First-principles data

Compound	Case	Theory	Remark	Energy of the transition state relative to the neutral site alone and HCl in the gas [eV]	Energy of the final state relative to the neutral site alone and HCl in the gas [eV]
V_O near the m-HfO₂(001)/a-SiO₂ interface	6.0 Å into the amorphous SiO2 from interface 1, total charge 0, reaction: Si-Si + HCl → Si-Cl + H-Si	r2SCAN+rVV10	one path at one site in one model; not checked against measurements	1.11	-0.82